HfWO5 (space group C2/m), +1% uniaxial strain along [001]
functional: AM05
remark: doubtful
conduction-band effective mass: 1.33 m0

auric chloride (space group P2$_1$/c, #14), (001) plane strained biaxially by +3%, remaining dimensions unchanged
functional: r²SCAN+D3(BJ)
calculated E$_g$: 1.46 eV

AlMo$_2$N (space group P6$_3$/mmc, #194), using the Mo$_2$CrN cell parameters
functional: mBEEF
density of states within about 0.2 eV of the Fermi energy: 0.685 states/eV per atom

strontium trisulfide (space group Aea2, #41), (001) plane strained biaxially by +2.4%, remaining dimensions unchanged
functional: GLLB-SC
directionally averaged hole effective mass (harmonic mean): 0.916 m0

Pd$_6$TiSc (space group P4/mmm, #123), -2% (001) biaxial strain
functional: r2SCAN
(001) out-of-plane strain: 2.409 %

AlGa$_3$O$_6$ (space group Cmc2$_1$, #36)
functional: MACE-MPA-0 (machine-learned potential)
cell volume per atom: 10.8 Å^3/atom

NiW (space group Pm-3m)
functional: PET-OMat-S (machine-learned potential)
cell volume per atom: 13.5 Å^3/atom

Ga$_2$Cu$_2$YBa (space group P$\bar{3}$m1, #164), uniaxial [1$\bar{1}$00] strain of +1.2%
functional: r2SCAN
a: 4.527 Å
c: 7.823 Å
ρ: 5.946 g/cc
average nearest-neighbor distance: 2.808 Å
min. Ba–1NN distance: 3.579 Å
longest Ba bond length in the first coordination shell: 3.912 Å

Pt6Se (space group R-3m)
functional: GFN1-xTB (tight binding)
VRH shear modulus G: 20.66 GPa
E$_{VRH}$: 59.64 GPa
c$_{11}$: 211.6 GPa
c$_{12}$: 172.1 GPa
c$_{13}$: 141.7 GPa
c$_{33}$: 242.4 GPa

Ni$_5$Co (space group P4/mmm, #123), +0.5% (001) biaxial strain
functional: MEAM (force field)
cell volume per atom: 11.0 Å^3/atom

Ga$_2$MgSe$_2$S$_2$ (space group C2, #5)
functional: LDA
remark: doubtful
directionally averaged hole effective mass (harmonic mean): 0.424 m0

Ru$_3$CoMn$_2$Ca$_3$As$_6$ (space group F222, #22)
functional: r2SCAN
remark: doubtful
magnetic moment per atom: 0.27 Bohr magnetons per atom

MgIrRhAl (space group F-43m), +3% biaxial strain in the (001) plane
functional: r2SCAN
cell volume per atom: 14.4 Å^3/atom

CdBa$_2$S$_3$ (space group Pnma, #62)
functional: LDA
remark: doubtful: it includes the strain energy of another functional's geometry
heat of formation: -1.74 eV/atom

NiV$_2$ZrSi$_2$ (space group R$\bar{3}$m, #166)
functional: PBEsol
cell volume per atom: 16.2 Å^3/atom

Sr3Mg3SeTeS4 (space group C2)
functional: r2SCAN
directionally averaged hole effective mass (harmonic mean): 0.724 m0

TiO2 (space group P6222)
functional: evGW0@r²SCAN
calculated lowest direct band-gap energy E$_{dir}$: 6.543 eV
observed: TiO2 (anatase, I41/amd): smallest direct gap 3.5 eV

Sn$_2$HgZnCu$_4$Se$_6$Te$_2$ (space group Cm, #8), uniaxial [010] strain of +3%
functional: optPBE-vdW
elastic strain energy: 3.449 meV atom⁻¹
uniaxial stress (+ tensile, − compressive): 1.415 GPa

AlTlPo$_2$ (space group I4/mcm, #140), (001) plane strained biaxially by +4.5%, remaining dimensions unchanged
functional: r2SCAN
median of the energy distribution of optical transitions: 3.268 eV
elastic strain energy: 18.55 meV atom⁻¹
⟨σ$_∥$⟩ (tension positive): 1.759 GPa

Ni$_5$USi$_3$ (space group P4/mmm, #123)
functional: PBEsol
c$_{33}$: 262.0 GPa
c$_{44}$: 112.4 GPa
ν$_{VRH}$: 0.324
longitudinal sound velocity v$_l$ (polycrystalline): 5.684 km s⁻¹
polycrystalline transverse sound velocity: 2.898 km s⁻¹
Θ$_D$ (elastic): 414.7 K

Pb2AuCuS2F2 (space group P-4m2)
functional: r2SCAN
directionally averaged hole effective mass (harmonic mean): 0.759 m0

BiMgTlI$_6$ (space group P312, #149)
functional: MACE-MPA-0 (machine-learned potential)
wavenumber of the lowest-lying optical phonon at the Brillouin zone centre (negative if imaginary): 19.58 1/cm

Zr2SiGe3 (space group C2)
functional: r2SCAN
mean bond length between the Zr site and its 10 nearest neighbours: 2.897 Å

Zr$_2$Mn$_2$CGe$_2$ (space group I4/mmm, #139)
functional: LDA
heat of formation: -0.66 eV/atom